According to HSE06, an O atom (bonded to 4 Al at 1.86 to 1.95 Å; 5.0 Å from the defect's centre; 5.2 Å into the amorphous Al2O3 from the interface) at an O vacancy (charge +2; 1.9 Å into the amorphous Al2O3 from the interface) in a stack of amorphous Al2O3 on bixbyite In2O3(001) (remark: one small model of the interface; includes a wider rearrangement of the stack) has an oxygen partial atomic charge (IAO scheme, ground state) of -0.87 e. At the HSE06 level, an O atom (bonded to 1 Ga at 1.85 Å, 1 Zn at 1.89 Å and 1 In at 2.19 Å; 3.6 Å from the defect's centre; 1.7 Å into the amorphous In3GaZn2O8 from the interface) at an In vacancy with added H (charge -2; 2.3 Å into the amorphous In3GaZn2O8 from the interface) in a stack of amorphous Al₂O₃/amorphous In₃GaZn₂O₈ heterostructure (remark: one small model of the interface; includes a wider rearrangement of the stack; atoms move off their sites) shows an oxygen partial atomic charge (IAO scheme, ground state) of -0.98 e. According to HSE06, an O atom (bonded to 2 Si at 1.61 to 1.62 Å with an angle of 150°; 2.3 Å from the defect's centre; 6.5 Å into the amorphous SiO2 from the other interface) at an O vacancy (charge +1; spin moment 1 μB; 5.9 Å into the amorphous SiO2 from the interface) in a stack of amorphous Al₂O₃/amorphous SiO₂ heterostructure (remark: one small model of the interface) has an oxygen partial atomic charge (IAO scheme, ground state) of -0.91 e. At the HSE06 level, an O atom (bonded to 3 Al at 1.71 to 1.88 Å; 5.2 Å into the amorphous Al2O3 from the interface) in a stack of Al₂O₃ film on the Ga-terminated GaSb(001) substrate (remark: one small model of the interface) shows an oxygen partial atomic charge (IAO scheme, ground state) of -0.92 e. According to HSE06, an O atom (bonded to 3 Al at 1.74 to 2.01 Å; 4.7 Å from the defect's centre; 2.5 Å into the amorphous Al2O3 from the interface) at an O vacancy (charge 0; 0.1 Å into the amorphous Al2O3 from the interface) in a stack of amorphous HfO2 on amorphous Al2O3 (remark: one small model of the interface; a lower structure may be missing) has an oxygen partial atomic charge (IAO scheme, ground state) of -0.91 e. At the HSE06 level, an O atom (bonded to 1 H at 0.97 Å and 1 Ga at 1.88 Å with an angle of 107°; bonded to the added H; 6.2 Å into the amorphous InGa3Zn2O8 from the interface) at an O vacancy with added 2 H (charge +4; 6.2 Å into the amorphous InGa3Zn2O8 from the interface) in a stack of amorphous HfO2 on amorphous InGa3Zn2O8 (remark: one small model of the interface; includes a wider rearrangement of the stack; atoms move off their sites; the passivant doesn't stay bonded at the defect) shows an oxygen partial atomic charge (IAO scheme, ground state) of -0.85 e. At the HSE06 level, an O atom (bonded to 2 Si at 1.61 to 1.65 Å with an angle of 138°; 4.7 Å from the defect's centre; 1.0 Å into the amorphous SiO2 from the Si0.75Ge0.25/SiO2 interface at the channel's upper face) at an O vacancy with added 2 F (charge 0; 0.2 Å into the Si0.75Ge0.25 from the Si0.75Ge0.25/SiO2 interface at the channel's upper face) in a stack of HfO₂ with an interfacial layer of SiO₂ on Si₀.₇₅Ge₀.₂₅(001) strained to match silicon (remark: one small model of the interface; the alloy is an ordered stand-in) shows an oxygen partial atomic charge (IAO scheme, ground state) of -0.91 e.